Calculated properties

* unpassivated diamond (100) 2×1 with symmetric dimers, O atom (bonded to C, and to C of the surface) of intact adsorbed acetic acid, θ = 0.99 nm⁻²: PBEsol ΔSCF on r2SCAN+rVV10 geometries (remark: not checked against measurements; a lower magnetic state wasn't used; at best metastable, as a reacted form is lower) core-level O 1s binding-energy shift (relative to O bonded to C in gaseous AcOH) -0.93 eV
* decomposition of surface-bound MoO₂F₂ to surface-bound MoOF₂ and O on Mo(110) with 10.7 coadsorbed Si atoms per nm², surface cell area 1.12 nm²: harmonic transition-state theory on RPBE//rev-vdW-DF2 (remark: the surface itself rearranges; an adsorbed state may be short-lived; the barrier may be too high, as the path starts above the reactants' lowest state; may be too fast, as any rise to the separated fragments isn't counted) log10 of the forward rate constant in s⁻¹ (200 °C) 1.3, log10 of the forward rate constant in s⁻¹ (300 °C) 3.4, log10 of the forward rate constant in s⁻¹ (400 °C) 4.8
* hexagonal zinc oxide (P6₃mc), wurtzite, (0001)[11̄00] shear at a fixed hydrostatic pressure of 4 GPa, other stress components relaxed, stress and strain relative to the hydrostatic state: DFT-r2SCAN distance between the Zn-O neighbours that the load stretches most (at 0% shear strain) 1.965 Å, distance between the Zn-O neighbours that the load stretches most (at 1.4% shear strain) 1.965 Å, distance between the Zn-O neighbours that the load stretches most (at 3.5% shear strain) 1.965 Å, distance between the Zn-O neighbours that the load stretches most (at 7% shear strain) 1.965 Å, distance between the Zn-O neighbours that the load stretches most (at 10.5% shear strain) 1.967 Å, distance between the Zn-O neighbours that the load stretches most (at 14% shear strain) 1.969 Å
* elementary step HCOOH* ⟶ CHOH* + O* on a Ru(0001) surface precovered with 2,4-dimethylpentadienyl (C7H11) at 1.3 nm⁻², 1.59 nm² cell, dmpd: 2,4-dimethylpentadienyl: optB88-vdW//rev-vdW-DF2 (remark: the same calculation in rev-vdW-DF2 missed its lab check on clean surfaces' barriers) activation barrier from the adsorbed reactant 0.68 eV
* zircon-type ZrSiO₄, V_O–V_O center, charge state -2: DFT-r2SCAN (remark: such values missed their lab check) initial-state O 1s binding-energy shift from the perfect crystal (one atom 3.3 Å from the defect's centre) -1.18 eV, initial-state O 1s binding-energy shift from the perfect crystal (one atom 3.5 Å from the defect's centre, the 3rd highest in value of 3 sorts there) -0.84 eV, initial-state O 1s binding-energy shift from the perfect crystal (one atom 3.5 Å from the defect's centre, the 2nd highest in value of 3 sorts there) -0.46 eV, initial-state O 1s binding-energy shift from the perfect crystal (one atom 3.5 Å from the defect's centre, the highest in value of 3 sorts there) -0.29 eV, initial-state O 1s binding-energy shift from the perfect crystal (one atom 3.7 Å from the defect's centre) -0.77 eV, initial-state O 1s binding-energy shift from the perfect crystal (one atom 4.1 Å from the defect's centre) -1.23 eV
* cubic ordered AlSb₀.₁₂₅As₀.₈₇₅ (F4̄3m), point defect Nb_Al, ordered alloy, 16e Wyckoff site, 4-fold As coordination, average bond length 2.48 Å, chemical potentials of the pure elements: DFT-HSE06 (remark: a hybrid suits this metal reservoir poorly; not checked against measurements) formation energy with Fermi level in mid gap 1.98 eV, most stable charge with Fermi level in mid gap 0.00 e, formation energy with Fermi level at valence band top (charge +1) 1.60 eV, formation energy with Fermi level at valence band top (charge 0) 1.98 eV
* hydroxyl-covered α-Al₂O₃(0001) surface bearing 15.3 bridging OH groups nm⁻², reaction O-AlBr2* + H2O → O-AlBr(OH)* + HBr (co-reactant's ligand exchange; following O-H* + AlBr3 → O-AlBr2* + HBr; the grafted Al is bonded to one O and two OH of the surface), 1.37 nm² surface cell: r2SCAN+rVV10 zero-point correction to the adsorption energy before reaction 0.09 eV
* c-indium(III) oxide, N_O–Al_In center, charge +2, C1 symmetry, local vibrational mode: the 3rd highest of 3 found about its light atoms, in a phonon gap: DFT-r2SCAN share of the mode's kinetic energy (on an O 1.38 Å from the defect's N) 0.03, share of the mode's kinetic energy (on an O 1.96 Å from the defect's Al) 0.03
* H interstitial near the amorphous Al₂O₃/monolayer MoS₂ interface, 0.4 Å into the monolayer MoS2 from interface 2, bonded to 1 O at charge +1, bonded to 1 Al at charge -1, Fermi level at the VBM of monolayer MoS2, against H2 molecules: HSE06+D3(BJ) (remark: one site in one model; its depth differs with its charge; not checked against measurements) formation energy (charge +1) -2.08 eV
* amorphous oxide with a metal composition of In:Ga:Zn = 4:1:1, In atom (bonded to 6 O; 3.75 Å from the defect) at interstitial H (charge -1; as H on metal; nearest metals In at 1.8 Å, In at 3.1 Å, In at 3.4 Å, In at 3.5 Å and In at 3.5 Å): HSE06 on r2SCAN geometries (remark: such values missed their lab check, which had only other elements; a learned potential made the glass; usually not the lowest form at this charge) quadrupole coupling C_Q of ¹¹⁵In -132 MHz
* C3≡Si• dangling bond near the SiO₂/4H-SiC polar-face interfaces, model 3, 0.6 Å into the 4H-SiC from interface 1, the Si face, (0001), of 4H-SiC against SiO2, total charge 0, reaction: Si• + H2 → Si-H + H: DFT-HSE06 (remark: one path at one site in one model; this method missed its lab check) reaction energy from separated reactants to separated products 0.66 eV
* individual Nb atom on an uncovered ZrN(100) substrate: transition-state theory on r2SCAN+rVV10 (remark: this method missed its lab check on barriers; the program warned about an electronic state) rate per path of hopping in the easiest direction (25 °C) 2.7e-09 s⁻¹, rate per path of hopping in the easiest direction (100 °C) 4.9e-05 s⁻¹, rate per path of hopping in the easiest direction (250 °C) 3.4 s⁻¹, rate per path of hopping in the easiest direction (400 °C) 1700 s⁻¹
* clean AlN(101̄0), Cl atom (bonded to 2 Al of the surface) of reacted Si2Cl6 (split into Cl4Si2 (on Al and N) and 2 × Cl (on Al)), θ = 1.08 nm⁻²: PBEsol ΔSCF on r2SCAN+rVV10 geometries (remark: not checked against measurements; other products may be lower) core-level Cl 2p3/2 binding-energy shift (relative to Cl bonded to Si in gaseous Si2Cl6) -1.95 eV
* p(2×2) asymmetric-dimer reconstruction of clean Ge(100), surface Ge atom (bonded to 3 Ge, and to Mo of the adsorbate; 1.8 Å below the adsorbate-free surface's top heavy atom) beside the adsorbed product of the step MoO2Cl* → MoO2* + Cl* (earlier: MoO2Cl2 dissociates at its bond to Cl), θ = 0.78 nm⁻²: PBEsol ΔSCF on r2SCAN+rVV10 geometries (remark: its lab check passed, but had no case like this; a 3p hole stands in for the 3d one; the product may have lower forms) core-level Ge 3d5/2 binding energy (from the vacuum level of the adsorbate-free surface, calibrated to one measured line) 33.58 eV, core-level Ge 3d5/2 binding-energy shift (relative to the substrate's own line) -0.24 eV
* BN (F-43m), C on B's site next to O on N's site, charge -1, spin 1/2, about Cs symmetry, nucleus: N with 4 B at 1.54 to 1.59 Å, 2.42 Å from the atom with the most spin: PBEsol on HSE06 geometries isotropic ¹⁴N hyperfine coupling a 5.19 MHz, axial ¹⁴N hyperfine coupling b (A∥ = a + 2b) 0.77 MHz, quadrupole coupling eQVzz/h of ¹⁴N -0.53 MHz, net spin on the atom (in its Voronoi cell) 0.015 electrons
* hexagonal titanium silicon carbide (P6₃/mmc), Y diffusing by the vacancy mechanism, substituting for Si, as a complex with a vacant Si site: DFT-r2SCAN (remark: this method missed its lab check; diffusion in real samples may be far faster) activation energy of diffusion with equilibrium vacancies (against bulk Si) 3.14 eV
* gallium zinc oxide (amorphous, 2 Ga per 1 Zn), O atom (bonded to 2 Ga and 1 Zn; 3.68 Å from the defect) at interstitial H (charge -1; as a hydroxyl; nearest metals Ga at 2.5 Å, Zn at 2.6 Å, Ga at 2.7 Å, Zn at 2.7 Å and Zn at 2.9 Å): LAK on r2SCAN geometries (remark: such values missed their lab check; a learned potential made the glass; metals trap two of the electrons; includes a lasting rearrangement of the glass; the sign means little, as η is near 1) quadrupole coupling C_Q of ¹⁷O 3.22 MHz
* m-zirconium dioxide, Si_Zr–Si_Zr center, charge -1, spin 1/2, about C1 symmetry, nucleus: O with 4 Zr at 2.14 to 2.29 Å, 3.91 Å from the atom with the most spin: PBEsol on HSE06 geometries (remark: this charge is never the stable one) isotropic ¹⁷O hyperfine coupling a -0.66 MHz, axial ¹⁷O hyperfine coupling b (A∥ = a + 2b) -3.40 MHz, quadrupole coupling eQVzz/h of ¹⁷O -0.95 MHz, net spin on the atom (in its Voronoi cell) 0.039 electrons
* hexagonal niobium diboride (P6/mmm), Sc diffusing by the vacancy mechanism, substituting for Nb, as a complex with a vacant Nb site: DFT-r2SCAN (remark: not checked against measurements; the ideal crystal is unstable in this method; activation energies built on it missed their lab check) migration barrier (within the (001) plane) 6.15 eV, upper bound on the migration barrier (in all three dimensions) 8.80 eV, top of the highest hop in which the guest moves (above the lowest guest-vacancy pair) 5.31 eV
* hexagonal lanthana (P3̄m1), interstitial Ta diffusion, path: the lowest for long-range travel within one plane, charge +2: DFT-HSE06 (remark: a rival form or path lies close; not checked against measurements) migration volume (positive if pressure raises the barrier) 17.2 Å³
* non-crystalline Ga₂O₃, O atom (neighbours Ga at 1.80 Å (which has 4 O), Ga at 1.83 Å (4 O), Ga at 1.92 Å (5 O)), defect-free, melt-quenched sample 5: HSE06 ΔSCF on r2SCAN geometries (remark: not checked against measurements; a learned potential made the glass) core-level O 1s binding-energy shift (relative to its element's mean in the defect-free film) 0.51 eV
* SiO₂ (amorphous, surface OH: 4.1 nm⁻²), band of the Si-O stretch of OH bonded to Si (mixed with the bend of OH bonded to Si; the lower in wavenumber of 2 such; one mode per cell) at the reacting site after the step O-H* + Si(nPr)Cl3 → O-Si(nPr)Cl2* + HCl, cell area 1.5 nm²: rev-vdW-DF2 (remark: one small patch, and a learned potential made the glass; the product may have lower forms) mean length of the stretching bonds 1.641 Å
* the reaction Ti(N(CH3)2)4* + H* → Ti(N(CH3)2)3* + HN(CH3)2* on Si/Ti-terminated C54-TiSi2(131) (axes a < b < c): r2SCAN+rVV10//rev-vdW-DF2 (remark: the same calculation in rev-vdW-DF2 missed its lab check; only an estimate, as no saddle converged) activation barrier from the separately adsorbed reactants 0.93 eV
* Hf₀.₅Zr₀.₅O₂ (polar orthorhombic Pca2₁) doped with Eu on 6.25% of the cation sublattice and charge-balanced by vacancies on 1.56% of O sites, zero pressure, single Hf₁₅Zr₁₅Eu₂O₆₃ SQS realization, lowest switching path found with all atoms free to move independently, 32 f.u.: HSE06 on r2SCAN+rVV10 geometries (remark: not checked against measurements) switching barrier 39.1 meV per formula unit